Simulation summary

Q: What does r²SCAN give for substitutional N on the C site at the Si core of the basal 90° Shockley partial dislocation in SiC [P6₃mc] (4H polytype, Burgers vector 1/3⟨1-100⟩, line along ⟨11-20⟩, glide plane (0001), core structure: glide set, with the single-period reconstruction, one defect per 12.3 Å of line) (remark: this method missed its lab check in Si; the clean core has a lower form, which was corrected for)?
A: The dislocation binding energy for a Fermi level 0.51 eV above the valence band maximum, positive if attractive is 0.26 eV and the dislocation binding energy for a Fermi level 2.07 eV above the valence band maximum, positive if attractive is 0.71 eV.

Task: estimate the HSE06 on r2SCAN geometries result for substitutional V on the B site at a perfect screw dislocation in BN [F4̄3m] (b = 1/2⟨110⟩, ξ ∥ ⟨110⟩, lowest-energy core among those found, 10.2 Å of line per defect) (remark: the same calculation in r2SCAN missed its lab check in Si).
Answer: binding energy to the dislocation in charge state 0 (positive = attractive) 2.04 eV, binding energy to the dislocation in charge state +1 (positive = attractive) 2.22 eV and binding energy to the dislocation in charge state -1 (positive = attractive) 3.34 eV

Q: What does dielectric-dependent r2SCAN hybrid on r2SCAN geometries give for Ni interstitial at an a-type TED in GaN [P6₃mc] (Burgers vector 1/3⟨11-20⟩, line along [0001], glide plane (1-100), core structure: 5/7 ring, one defect per 10.4 Å of line) (remark: the same calculation in r2SCAN missed its lab check in Si; relaxed with another moment than in these methods)?
A: The dislocation binding energy (positive = attractive), EF at 51% of the gap above the VBM, charge 0 at the core and +1 in the bulk is 4.22 eV.

Q: What does r²SCAN give for O_As substitutional defect at a 90° Shockley partial with As core in AlAs [F4̄3m] (Burgers vector 1/6⟨112⟩, line along ⟨110⟩, glide plane (111), core structure: glide set, with the double-period reconstruction, one defect per 16.1 Å of line) (remark: this method missed its lab check in Si; includes the potential of a charged line, which depends on the cell)?
A: The defect–dislocation interaction energy at EF = Eg/2 above the VBM, attraction counted as positive, charge -1 at the core and +1 in bulk is 2.68 eV and the binding energy to the dislocation in charge state -1 (positive = attractive) is 3.30 eV.

Task: estimate the r²SCAN result for B at an Si lattice site, negative Frank partial (vacancy type), in Si [Fd3̄m] (Burgers vector 1/3⟨111⟩, line along ⟨110⟩, fault plane (111), core structure: 5/7 ring, with every atom fourfold, one defect per 15.4 Å of line) (remark: this method missed its lab check).
Answer: binding energy to the dislocation in charge state -1 (positive = attractive) 0.74 eV

Task: estimate the dielectric-dependent r2SCAN hybrid on r2SCAN geometries result for Si substituting for Sb at the Ga core of a 90° Shockley partial in GaSb [F4̄3m] (Burgers vector 1/6⟨112⟩, line along ⟨110⟩, glide plane (111), core structure: glide set, with the double-period reconstruction, one defect per 17.3 Å of line) (remark: the same calculation in r2SCAN missed its lab check in Si; only the best place tried, as it's hardly bound or is repelled; includes the potential of a charged line, which depends on the cell; an electronic state is unsure).
Answer: binding energy to the dislocation in charge state -1 (positive = attractive) -0.22 eV

Task: estimate the PBEsol result for Au on Ta's site at the 1/2⟨111⟩ 71° mixed dislocation in Ta [Im-3m] (Burgers vector 1/2⟨111⟩, line along ⟨111⟩, glide plane (110), one defect per 8.5 Å of line) (remark: the same calculation in r2SCAN missed its lab check).
Answer: dislocation binding energy Eb (Eb > 0 means attraction) 0.13 eV

Q: What does RPBE on PBEsol geometries give for substitutional Sc on the Cu site at the 1/2⟨110⟩ 60° dislocation in Cu [Fm3̄m] (b = 1/2⟨110⟩, line direction ⟨110⟩, slip plane (111), defect spacing of 7.6 Å along the line) (remark: the same calculation in r2SCAN missed its lab check)?
A: The dislocation binding energy Eb (Eb > 0 means attraction) is 0.40 eV.

Q: What does r²SCAN give for substitutional Si on the C site at the Lomer dislocation core in C [Fd3̄m] (Burgers vector 1/2⟨110⟩, line along ⟨110⟩, glide plane (001), core structure: 5/7 ring, one defect per 10.1 Å of line) (remark: this method missed its lab check in Si; the crystal between the cell's cores is strongly sheared)?
A: The binding energy to the dislocation in charge state 0 (positive = attractive) is 4.44 eV.

Task: estimate the r²SCAN result for interstitial H at the core of the 30° Shockley partial dislocation with P core atoms in InP [F4̄3m] (Burgers vector 1/6⟨112⟩, line along ⟨110⟩, glide plane (111), core structure: glide set, with its core atoms paired along the line, one defect per 16.7 Å of line) (remark: this method missed its lab check in Si; includes the potential of a charged line, which depends on the cell).
Answer: dislocation binding energy for a Fermi level 0.49 eV above the valence band maximum, positive if attractive 0.86 eV and dislocation binding energy for a Fermi level 0.99 eV above the valence band maximum, positive if attractive 1.86 eV

Q: What does HSE06 on r2SCAN geometries give for Si_As substitutional defect in the As core of a 60° full dislocation in GaAs [F4̄3m] (Burgers vector 1/2⟨110⟩, line along ⟨110⟩, glide plane (111), core structure: glide set, with a 5/7 ring and a single period, one defect per 16.0 Å of line) (remark: the same calculation in r2SCAN missed its lab check in Si; includes the potential of a charged line, which depends on the cell)?
A: The dislocation binding energy for a Fermi level 0.17 eV above the valence band maximum, positive if attractive is 1.84 eV and the dislocation binding energy for a Fermi level 1.08 eV above the valence band maximum, positive if attractive is 0.28 eV.

Q: What does dielectric-dependent r2SCAN hybrid on r2SCAN geometries give for N_Ge at the perfect screw dislocation in Ge [Fd3̄m] (Burgers vector 1/2⟨110⟩, line along ⟨110⟩, core structure: glide set, reconstructed with a double period, one defect per 16.1 Å of line) (remark: the same calculation in r2SCAN missed its lab check in Si; an electronic state is unsure)?
A: The binding energy to the dislocation in charge state -1 (positive = attractive) is 1.65 eV.

Q: What does PBEsol give for Pd solute substituting for Nb at the screw dislocation with Burgers vector 1/2⟨111⟩ in Nb [Im3̄m] (b = 1/2⟨111⟩, line direction ⟨111⟩, defect spacing of 8.5 Å along the line) (remark: the same calculation in r2SCAN missed its lab check in other metals; only the best place tried, as it's hardly bound or is repelled)?
A: The dislocation binding energy Eb (Eb > 0 means attraction) is -0.09 eV.

Q: What does HSE06 on r2SCAN geometries give for P-core 30° Shockley partial with P on the B site, in BP [F4̄3m] (Burgers vector 1/6⟨112⟩, line along ⟨110⟩, glide plane (111), core structure: glide set, with its core atoms paired along the line, one defect per 12.8 Å of line) (remark: the same calculation in r2SCAN missed its lab check in Si)?
A: The defect–dislocation interaction energy at EF = Eg/2 above the VBM, attraction counted as positive, charge 0 at the core and +2 in bulk is 0.85 eV, the binding energy to the dislocation in charge state +1 (positive = attractive) is 0.93 eV and the binding energy to the dislocation in charge state 0 (positive = attractive) is 1.79 eV.

Q: What does HSE06 on r2SCAN geometries give for Ti substituting for Al at a c-type threading screw dislocation (TSD) in AlN [P6₃mc] ([0001] Burgers vector, [0001] line, energetically preferred core among those found, defect–defect distance along the line 10.0 Å) (remark: the same calculation in r2SCAN missed its lab check in Si)?
A: The defect–dislocation interaction energy at EF = Eg/2 above the VBM, attraction counted as positive, charge 0 at the core and +1 in bulk is 1.27 eV, the binding energy to the dislocation in charge state +1 (positive = attractive) is 1.19 eV, the binding energy to the dislocation in charge state 0 (positive = attractive) is 2.01 eV and the binding energy to the dislocation in charge state -1 (positive = attractive) is 3.45 eV.

Task: estimate the HSE06 on r2SCAN geometries result for interstitial O at the core of the 30° Shockley partial dislocation with B core atoms in BAs [F4̄3m] (Burgers vector 1/6⟨112⟩, line along ⟨110⟩, glide plane (111), core structure: glide set, with its core atoms paired along the line, one defect per 13.5 Å of line) (remark: the same calculation in r2SCAN missed its lab check in Si).
Answer: binding energy to the dislocation in charge state 0 (positive = attractive) 2.22 eV

Task: estimate the PBEsol result for Ag-site Ir impurity at the edge dislocation (b = 1/2⟨110⟩) in Ag [Fm3̄m] (b = 1/2⟨110⟩, line direction ⟨112⟩, slip plane (111), defect spacing of 9.9 Å along the line) (remark: the same calculation in r2SCAN missed its lab check).
Answer: dislocation binding energy Eb (Eb > 0 means attraction) 0.05 eV

Task: estimate the r²SCAN result for Te substituting for P at the Ga core of the Lomer edge dislocation in GaP [F4̄3m] (Burgers vector 1/2⟨110⟩, line along ⟨110⟩, glide plane (001), core structure: 5/7 ring, one defect per 15.4 Å of line) (remark: this method missed its lab check in Si; includes the potential of a charged line, which depends on the cell; the crystal between the cell's cores is strongly sheared).
Answer: dislocation binding energy for a Fermi level 0.34 eV above the valence band maximum, positive if attractive 1.30 eV and dislocation binding energy for a Fermi level 1.14 eV above the valence band maximum, positive if attractive 1.30 eV

Task: estimate the RPBE on PBEsol geometries result for W-site V impurity at the edge dislocation (b = 1/2⟨111⟩) in W [Im3̄m] (b = 1/2⟨111⟩, line direction ⟨112⟩, slip plane (110), defect spacing of 7.7 Å along the line) (remark: the same calculation in r2SCAN missed its lab check).
Answer: dislocation binding energy Eb (Eb > 0 means attraction) 0.37 eV